First-principles data

1. alpha-CuI2O6, nitrogen dopant on an oxygen site (site 3 of 6), 1 in 24: HISS calculated HOMO-LUMO gap 3.522 eV, total spin magnetic moment of the cell 5 Bohr magnetons, maximum site-projected spin moment 0.819 Bohr magnetons
2. indium gallium aluminum arsenide In3GaAl2As6 (space group Cm, monoclinic): LDA calculated HOMO-LUMO gap 0.197 eV
3. francium gold selenide FrAuSe (space group Cmcm, orthorhombic), mercury dopant on a gold site, 25% Hg: HSE calculated HOMO-LUMO gap 0.000 eV
4. Zn3MgS3Te (space group Pm, monoclinic), lithium dopant on a zinc site (site 3 of 3), 16.7% Li: B3PW91 calculated HOMO-LUMO gap 0.000 eV
5. Ga7NP2As4 (space group P1, triclinic), tin dopant on an arsenic site (site 4 of 4), 1 in 8: SOGGA11 calculated HOMO-LUMO gap 0.000 eV
6. Pt5S8Se2 (space group P-3m1, trigonal), antimony dopant on a sulfur site (site 1 of 4), 1 in 24: r2SCAN+rVV10 calculated HOMO-LUMO gap 0.000 eV
7. AlGa3P2Sb2 (space group Pm, monoclinic): optB88-vdW calculated HOMO-LUMO gap 0.018 eV
8. Ga2NP (space group R3m, rhombohedral), aluminum dopant on a gallium site (next to 4 N), 1 in 16: GGA-PBEsol calculated HOMO-LUMO gap 0.000 eV
9. PbCoO6At (space group P312, trigonal), neutral hydrogen interstitial defect, 27-atom cell: TASK (remark: doubtful: the moment doesn't fit the electron count, so bands are partly filled on this k-mesh) calculated HOMO-LUMO gap 0.000 eV
10. Mg8PSe7 (space group Cm, monoclinic), far pair: revPBE0 calculated HOMO-LUMO gap 2.188 eV, total spin magnetic moment of the cell 2 Bohr magnetons, maximum site-projected spin moment 0.501 Bohr magnetons
11. scandium aluminum nitride ScAlN2 (space group P2/m, monoclinic), neutral vacant scandium site (site 2 of 3), 32-atom cell: DD-r2SCANH calculated HOMO-LUMO gap 0.000 eV, total spin magnetic moment of the cell 3 Bohr magnetons, maximum site-projected spin moment 0.651 Bohr magnetons
12. PbLi2GeCl6 (space group R3, rhombohedral), gallium dopant on a germanium site, 1 in 4: r2SCANh calculated HOMO-LUMO gap 1.877 eV, total spin magnetic moment of the cell 1 Bohr magnetons, maximum site-projected spin moment 0.368 Bohr magnetons
13. indium gallium aluminum antimonide In3GaAl2Sb6 (space group Pmm2, orthorhombic), phosphorus dopant on an antimony site (site 3 of 4), 1 in 24: GGA-PBEsol calculated HOMO-LUMO gap 0.193 eV
14. Ga6Al2Se5S3 (space group P3m1), P substituting for S (site 2 of 3), 1 in 9: RS-DDH calculated HOMO-LUMO gap 0.946 eV, total spin magnetic moment of the cell 1 Bohr magnetons, maximum site-projected spin moment 0.249 Bohr magnetons
15. intermetallic CsRbHgSn (space group Amm2, orthorhombic), neutral vacant mercury site, 32-atom cell: r²SCAN calculated HOMO-LUMO gap 0.000 eV
16. niobium arsenide (space group I41md, tetragonal): N12 calculated HOMO-LUMO gap 0.000 eV